At the HSE06@PBE level, the ordered In<sub>0.5</sub>Ga<sub>0.5</sub>S (100) surface in Pmn2<sub>1</sub>, #31 (3.8-Å-thick slab) shows a conduction band minimum below the vacuum level of 4.21 eV.